formula	space group	functional	result
Li2ZnW2O8	P-1	DFT (r2SCAN)	convex hull distance ΔE_hull 0.0 meV atom⁻¹; cohesive energy of the solid 5.62 eV atom⁻¹; theoretical density 7.03 g/cm³; ΔH_f (incl. SOC) -2.286 eV atom⁻¹
ScCo6Ge4	P-6m2	DFT (r2SCAN)	highest spin moment in any atom-centred sphere 0.96 μ_B
Y2Pt3GeSi4	P-4m2	DFT (r2SCAN)	C_abs/V of a small sphere in water (400–700 nm) 14 μm²/μm³; C_abs/V of a small sphere in water (700–1350 nm) 5.9 μm²/μm³
BP3N6	P2_1/c	DFT (r2SCAN)	B_0 188 GPa
Pd6InO8	Fm-3m	DFT (r2SCAN)	ω_p 1.58 eV; square root of the mean-square Fermi velocity 1.75 ×10⁵ m/s; product of resistivity and mean free path 35.7 ×10⁻¹⁶ Ω m²
Sc3Mn2Ga9	Immm	DFT (r2SCAN)	magnetic moment 0.00 μB/atom
EuGd2O4	Fd-3m	r2SCAN+U	average spin moment m_s per Eu site including the moments it induces 6.98 μ_B; average spin moment m_s per Gd site including the moments it induces 6.99 μ_B
KAlSnS4	I-4	r2SCAN+rVV10	per-atom electron population of the occupied S(3p) states 4.8; occupied S 3p band centre relative to the VBM -1.35 eV
TiCoPt2	P4/mmm	DFT (r2SCAN)	bare Drude plasma energy 2.91 eV; unscreened plasma energy (minimum over polarisation directions) 2.36 eV; energy of the lowest-lying plasmon 11.79 eV; solar energy absorption of an opaque layer 38 %; daylight transmittance of a 10 nm film 10 %; width of the hyperbolic frequency range 0.00 eV
CaGeBr4	C2/m	r2SCAN+rVV10	theoretical band gap E_g 2.85 eV
Fr2NpI6	Fm-3m	r2SCAN+rVV10	electron effective mass m* 5.70 m0
Pb4AlSb3O13	R3m	r2SCAN shifted to the HSE06 gap	RI (long-wavelength limit) 2.20; ε_∞ 4.84; real part of the complex refractive index at 589 nm 2.29; birefringence Δn at long wavelengths 0.025; optical anisotropy Δn (589 nm) 0.022; photon energy at which the direct absorption coefficient reaches 1 μm⁻¹ 3.07 eV